Calculated properties

monoclinic hafnium oxide (P2_1/c), Zr–Lu complex (ZrHf–LuHf), charge 0, spin 1/2, about C1 symmetry, nucleus: O with 3 Hf at 2.04 to 2.17 Å, 2.7 Å from the atom with the most spin / DFT-HSE06 / a_iso(¹⁷O): -11.3 MHz / uniaxial hyperfine constant b of the oxygen-17 nucleus (A∥ = a + 2b): -12.3 MHz / ¹⁷O NQCC: -1.45 MHz / electric field gradient asymmetry parameter: 0.51 / spin density integrated over the atom's Voronoi cell: 0.071 electrons / Ns↑ − Ns↓ in the atom's PAW sphere: 0.002 electrons
α-cristobalite SiO2(101) with 4.9 single silanols per nm², reaction O-H* + Ta(NtBu)(NMe2)3 → O-Ta(NtBu)(NMe2)2* + HNMe2 (first ligand exchange), 1.63 nm² cell / r²SCAN+rVV10 (remark: not checked against measurements) / pre-reaction adsorption energy (negative = energetically favorable): -1.19 eV / energy of the separated products relative to the separated reactants: -1.44 eV / reaction energy at the best site found, after byproduct desorption and relative to the separated reactants: -1.67 eV / net energy change for adsorption plus surface reaction, starting from separated reactants and excluding product desorption: -2.44 eV / gaseous product desorption energy: 1.00 eV